First-principles data

## bare Co(0001), C atom (in C6H5S; bonded to H and 2 C) of reacted PhSH (split into C6H5S (on Co) and H (on Co)), coverage 1.19 per nm²
r²SCAN+rVV10 results
remark: other products may be lower
C–H bond length: 1.09 Å
d(C–C): 1.44 Å
vertical distance above the highest heavy atom of the adsorbate-free surface: 2.0 Å

## the reactant complex of the gas-phase reaction Hf(N(CH3)2)3Cp + C6H5OH → Hf(OC6H5)(N(CH3)2)2Cp + HN(CH3)2, singlet; second reactant: a molecular model of a phenolic hydroxyl; surface modeled: an oxidised carbon mask, or a resist
r²SCAN-D4//ωB97X-D3(BJ) results
remark: not checked against measurements
relative enthalpy at 298 K (vs. separated reactants): -40.6 kJ mol⁻¹

## Sc(cyclo[CCHCHCHCH]) adsorbed on Sc/Si-terminated ScSi(010) (axes c < a < b)
optB88-vdW//rev-vdW-DF2 results
remark: the same calculation in rev-vdW-DF2 missed its lab check; the program warned about an electronic state
ΔE_f (vs. Sc(s), CH4(g), H2(g)): 4.66 eV

## layer of adsorbed SiH3 on Si-terminated TiSi(210) (lattice parameters b < c < a), 0.97 nm² cell
rev-vdW-DF2 results
remark: at best metastable in rev-vdW-DF2
φ (coverage 7.2 nm⁻²): 4.89 eV
average net Bader charge on each adsorbate at 7.2 nm^-2: -0.25 e

## dissociation of NH2 into NH and H in the gas phase
PBE0-D3(BJ)//ωB97X-D3(BJ) results
remark: not checked against measurements
bond cleavage energy at 0 K: 3.91 eV

## adsorbate-free (-111) face of monoclinic-phase HfO2, band of the umbrella of CH3 bonded to N (mixed with the antisymmetric deformation of CH3 bonded to N; 2 modes per cell) at the reacting site after the step SiMe3(NMe2) → SiMe3* + NMe2*, 1.3 nm² cell
r²SCAN+rVV10 results
remark: such values missed their lab check in r2SCAN+rVV10; the product may have lower forms
intensity-weighted average harmonic wavenumber: 1434 cm^-1
harmonic vibrational frequency upon H-to-D isotopic substitution: 1062 cm^-1

## Ag-doped Σ5 (210)[001] symmetric tilt grain boundary of bcc Mo, substituting for Mo 1.5 Å from the boundary plane, one solute atom per 0.89 nm²
r²SCAN results
remark: this method missed its lab check
segregation energy relative to a substitutional site in bulk Mo (negative = favorable segregation): -1.12 eV

## first intermediate along the pathway for aqueous Si–O cleavage by HF in SiO2 modeled as the Si(OSiH3)2(OCH3)-OSiH3 cluster, 3 further explicit waters, etchant at 1 mol/L, associative path; at this point: adduct
ωB97M-V/SMD//B3LYP-D4 results
WBI(Si–O_leaving): 0.49
IAO partial charge of the central Si: 1.89 e
IAO atomic charge on the departing O atom: -0.96 e
Si-F Wiberg bond order (new bond): 0.47

## Ni(CO)4 adsorbed on Al/Ni-terminated NiAl(110) precovered with 4.3 C2H5 per nm², 0.94 nm² cell
rev-vdW-DF2 results
d(Ni–C) in the adsorbate: 1.81 Å
d(C–O) in the adsorbate: 1.15 Å

## CH3C(O)CC(CH3)O on the Al-terminated (100) surface of RuAl
rev-vdW-DF2 results
total net Bader charge summed over the adsorbate atoms: -1.81 e
adsorption-induced work function shift Δφ for a surface area of 1.07 nm² per adsorbate: -0.15 eV
upper end of the adsorbate's harmonic vibrational spectrum: 3068 cm^-1

## atomic I adsorbed on Ni-terminated δ-Ni2Si(100) (axes b < a < c)
RPBE//rev-vdW-DF2 results
remark: the same calculation in rev-vdW-DF2 missed its lab check
binding energy to the surface (negative if bound): -2.54 eV
ΔE_f [HI(g)/H2(g) reference]: -1.50 eV

## gaseous Mo(O2CH)2⁺, quartet, cation of: bis(formato)molybdenum
ωB97X-D3(BJ) results
shortest centre–ligand Mo–O bond distance: 2.007 Å
longest centre–ligand distance r_max(Mo–O): 2.107 Å
smallest ∠(O–Mo–O): 63 degrees
maximum O-Mo-O angle: 177 degrees

## F2 on Si(110) terminated by one H atom per surface Si atom, coverage 0.80 per nm², reacted: split into 2 × F (on Si), 1 F-F bond opened
r²SCAN+rVV10 results
E_c^nl contribution to E_ads: -0.05 eV

## gas-phase reaction H2O + SiF(OSiH3)3 → HF + Si(OH)(OSiH3)3, second reactant: a molecular model of a fluoride; surface modeled: silica
ωB97X-D3(BJ) results
reaction entropy change ΔS at 298 K and a pressure of 1 bar: 8.9 J/(mol K)
zero-point energy correction to the reaction enthalpy: -2.5 kJ mol⁻¹

## Ca3Ag8 in Im-3m, r2SCAN structure
LAK + Boltzmann transport with a constant mean free path results
remark: the same calculation in r2SCAN missed its lab check
apparent carrier conc. n_Hall at 295 K (from magnitude of avg. R_H): 1.39 ×10²² cm⁻³
295 K Hall mobility per nm of MFP: 2.30 cm2/V·s

## CH3NC(CH3)NC on Ni(111)
rev-vdW-DF2 results
total net Bader charge summed over the adsorbate atoms: -0.50 e
adsorption-induced work function shift Δφ for a surface area of 0.85 nm² per adsorbate: -1.10 eV
upper end of the adsorbate's harmonic vibrational spectrum: 3068 cm^-1